| Formula | Symmetry | Case | Theory | Electron affinity [eV] |
|---|---|---|---|---|
| Cs2CaCl2I2 | I4/mmm | (100) surface plane, 5.4-Å-thick slab | GAM | 1.73 |